DFT results

DFT-PBEsol gives AuAlS$_2$(101) surface in P4$_2$/m (slab thickness = 4.2 Å) a calculated band-gap energy of 1.5 eV. DFT-HSE06 predicts that a neutral missing Ag atom in CaAg$_2$ in Imma (24-atom host supercell, Ag-rich regime) (remark: doubtful: it includes the strain energy of another functional's geometry) has an E$_f$ of 0.4 eV. r2SCAN+D3(BJ)-ATM gives a neutral C-on-N antisite (site 2 of 4) in Hf3Zr2CN4 in R3m (30-atom cell, from the pure elements) an E$_f$ of 1.5 eV. DFT-HSE06 predicts that neutral antisite Si on the Mg sublattice (site 2 of 2) in Mg$_2$YSi$_2$ in P4/mmm (30-site supercell) has a N(E) within ~0.4 eV of E$_F$ of 0.298 states/eV per atom. DFT-PBEsol gives Pd$_3$Au$_2$In$_2$Sn(11-20) surface in R3m (slab thickness = 4.4 Å) a surface energy γ of 1.0 J m⁻². rVV10 gives UB2O6 in C2/c (remark: doubtful: differences from other cells or methods may come from unequal k-meshes, smearings or other settings) a m$_h$* (harmonic average over directions) of 5.444 m₀. DFT-PBEsol gives La2AuCu in Pmn21 a volume of 25 A^3/atom. PET-MAD-S 1.6 (machine-learned potential) predicts that Ti$_2$RhS$_4$ in C2/m has an isotropic shear modulus μ (Hill approximation) of 54.57 GPa, a Hill-averaged Young's modulus of 137.9 GPa, a Hill-averaged Poisson ratio of 0.264, a v$_L$ (polycrystal) of 6.022 km/s, an aggregate shear-wave velocity V$_S$ of 3.410 km/s and a Θ$_D$ (elastic) of 443.2 K. DFT-PBEsol gives a neutral B vacancy in BaLaPt8B2 in P6/mmm (36-atom cell) a N(E) within ~0.4 eV of E$_F$ of 0.527 states/eV per atom. PBEsol+D3(BJ) gives ordered Ga$_{0.2}$Al$_{0.8}$P$_{0.8}$As$_{0.2}$ in Imm2 (remark: doubtful: it includes the strain energy of another functional's geometry) a formation energy of -0.4 eV per atom. PET-OMat-S (machine-learned potential) gives a Cu-on-Pd substitution (8-fold site) in BaPd$_5$ in P6/mmm (1/30 substitution) an energy of substitution of 0.1 eV. r2SCAN+D3(BJ) predicts that a W-on-Ti substitution (site 1 of 3) in NbTi$_5$C$_6$ in P-3m1 (1/20 substitution) has a N(E) within ~0.4 eV of E$_F$ of 0.239 states/eV per atom.